Simulation summary

- 1T-NbS2 (P-3m1), N substituting for S, 1 in 18: rVV10 energy of substitution 0.8 eV
- Sr2MgAu4In3 (C222), platinum at the gold position (site 1 of 3), on 1 of 12 sublattice sites: r2SCAN energy of substitution -0.4 eV
- FeAl6 (Cmcm), Ga substituting for Fe, 1 in 4: PBEsol energy of substitution 2.8 eV
- Mg2CdZn3Te6 (P1), gold at the magnesium position (site 2 of 2), on 1 of 4 sublattice sites: r2SCAN energy of substitution 2.7 eV
- RhZnSb (F-43m), bismuth at the antimony position, on 1 of 8 sublattice sites: rMS-RPBEl (remark: doubtful: it includes the strain energy of another functional's geometry) energy of substitution 0.7 eV
- Pb6SSe3Te2 (Pmm2), gallium at the lead position (site 1 of 6), on 1 of 24 sublattice sites: r2SCAN (remark: doubtful) energy of substitution 0.8 eV
- rock-salt ScS (Fm-3m), Cr substituting for Sc, 1 in 16: r2SCAN (remark: doubtful: two programs disagree under PBEsol) energy of substitution 2.4 eV
- MnFeCo2Ni4 (P-4m2), copper at the manganese position, on 1 of 4 sublattice sites: r2SCAN+rVV10 energy of substitution 1.1 eV
- TiNbWO8 (Amm2), tantalum at the niobium position, on 1 of 4 sublattice sites: LDA (remark: doubtful: it includes the strain energy of another functional's geometry) energy of substitution -0.7 eV
- rutile tin dioxide (P4_2/mnm), bromine at the oxygen position, on 1 of 16 sublattice sites: MACE-MPA-0 (machine-learned potential) energy of substitution 4.2 eV
- In4GaAlAs6 (C222), lead at the indium position (site 1 of 2), on 1 of 8 sublattice sites: HSE06 (remark: doubtful: it includes the strain energy of another functional's geometry) energy of substitution 1.6 eV
- Ta2Si (I4/mcm), Sn substituting for Si, 1 in 8: optB88-vdW (remark: doubtful: it includes the strain energy of another functional's geometry) energy of substitution 2.9 eV
- YInSe3 (P3m1), Te substituting for Se (next to 1 In), 1 in 27: HSE06+D3(BJ) (remark: doubtful: it includes the strain energy of another functional's geometry) energy of substitution 0.9 eV
- K4BeAs2 (R-3m), tellurium at the arsenic position, on 1 of 8 sublattice sites: HSE06 (remark: doubtful: it includes the strain energy of another functional's geometry) energy of substitution 0.1 eV
- double perovskite strontium aluminum tantalate, gadolinium at the tantalum position, on 1 of 4 sublattice sites: MACE-MPA-0 (machine-learned potential) energy of substitution 4.3 eV
- ScZn2 (P6_3/mmc), magnesium at the zinc position (6-fold site), on 1 of 24 sublattice sites: SevenNet-l3i5 (machine-learned potential) energy of substitution 0.6 eV
- Ta6C3N (R3), germanium at the carbon position (site 3 of 3), on 1 of 12 sublattice sites: rev-vdW-DF2 (remark: doubtful: it includes the strain energy of another functional's geometry) energy of substitution 4.8 eV
- RuIr3Si2 (Pmc2_1), gold at the iridium position (next to 6 Ir, 2 Ru and 5 Si), on 1 of 12 sublattice sites: rev-vdW-DF2 (remark: doubtful: it includes the strain energy of another functional's geometry) energy of substitution 1.2 eV
- TiTa3O6 (R-3), sulfur at the oxygen position (4-fold site), on 1 of 24 sublattice sites: SevenNet-0 (machine-learned potential) energy of substitution 3.2 eV
- Cu3Si (tricopper silicide) (Pmmn), silver at the copper position (site 1 of 2), on 1 of 24 sublattice sites: vdW-DF2 (remark: doubtful: it includes the strain energy of another functional's geometry) energy of substitution 0.7 eV
- Zr2Pt2GaAl (P-6m2), mercury at the gallium position, on 1 of 6 sublattice sites: r2SCAN+rVV10+SOC (remark: doubtful: it includes the strain energy of another functional's geometry) energy of substitution 1.0 eV
- hcp aluminum, substitutional platinum, on 1 of 36 sublattice sites: r2SCAN energy of substitution -1.8 eV
- Rb2SrCdAs2 (P-4m2), indium at the cadmium position, on 1 of 4 sublattice sites: r2SCAN energy of substitution 0.4 eV
- GaSF, germanium at the gallium position in a sheet, on 1 of 12 sublattice sites: PET-OMat-S (machine-learned potential) energy of substitution 1.8 eV
- CuAlS2 (copper aluminum disulfide) (P-4m2), oxygen at the sulfur position, on 1 of 32 sublattice sites: SCAN+rVV10 (remark: doubtful: it includes the strain energy of another functional's geometry) energy of substitution -1.8 eV
- IrNi (R-3m), platinum at the nickel position, on 1 of 16 sublattice sites: HSE06 (remark: doubtful: it includes the strain energy of another functional's geometry) energy of substitution -0.1 eV
- rhombohedral cadmium metastannate, fluorine at the oxygen position, on 1 of 24 sublattice sites: r2SCAN energy of substitution -0.3 eV
- YIn2SnSe4 (P2/m), bismuth at the tin position, on 1 of 4 sublattice sites: r2SCAN energy of substitution -0.1 eV
- CaRh3GaGe (P-6m2), lithium at the gallium position, on 1 of 6 sublattice sites: r2SCAN+rVV10 energy of substitution 1.7 eV
- Ba2MgGe2O7 (P-421m), Cl substituting for O (next to 1 Ge), 1 in 14: r2SCAN energy of substitution 3.3 eV
- ScMnCo2C (P2/m), rhodium at the cobalt position, on 1 of 12 sublattice sites: r2SCAN (remark: doubtful: the cells may be in different spin or electronic states, so their differences needn't come from the stated change) energy of substitution -0.7 eV
- full-Heusler MnCo2Sn, magnesium at the tin position, on 1 of 8 sublattice sites: PBEsol energy of substitution 0.9 eV